Q: What does r²SCAN ΔSCF on r²SCAN+rVV10 geometries give for a Mo atom (bonded to O and 4 Cl, and to O of the surface) of intact adsorbed MoOCl4 on pristine (-111) facet of m-ZrO2 (coverage 0.75 per nm²) (remark: not checked against measurements; partly dissociated, with a bond stretched by over 18%; less sure for a transition metal in a compound)?
A: The initial-state term of the Mo 3d5/2 core-level binding-energy shift relative to Mo with one O and 4 Cl neighbours in gaseous MoOCl4 is -0.88 eV.

Task: estimate the r²SCAN ΔSCF on r²SCAN+rVV10 geometries result for a Mo atom (in F4Mo; bonded to 4 F, and to 2 O of the surface) of reacted MoF6 (split into F4Mo (on Hf and O) and 2 × F (on Hf)) on pristine (001) facet of m-HfO2 (coverage 0.95 per nm²) (remark: not checked against measurements; the surface is metastable, as it has a lower form; other products may be lower; less sure for a transition metal in a compound).
Answer: ΔBE_initial(Mo 3d5/2) vs. Mo bonded to 6 F in MoF6(g) -1.34 eV